Simulation summary

Formula	System	Theory	Remark	Result
Ge(100)-(2×1):H with H–Ge–Ge–H dimers	Hf atom (bonded to 4 Cl and H) of intact adsorbed HfCl4, coverage 0.78 per nm²	r2SCAN ΔSCF on r2SCAN+rVV10 geometries	not checked against measurements; less sure for a transition metal in a compound	Hf 4f7/2 BE shift, initial-state part (reference: Hf bonded to 4 Cl in gas-phase HfCl4) -0.34 eV
fluorinated monoclinic HfO2(-111) surface (18.3 F/nm²)	surface Hf atom (bonded to 3 O and 4 F, and to O of the adsorbate; 2.2 Å below the adsorbate-free surface's top heavy atom) beside intact adsorbed W(CO)6, coverage 0.76 per nm²	r2SCAN ΔSCF on r2SCAN+rVV10 geometries	its lab check passed, but had no case like this; the surface is metastable, as it has a lower form; a bond of the surface opens; less sure for a transition metal in a compound	ΔBE_initial(Hf 4f7/2) vs. substrate peak 0.82 eV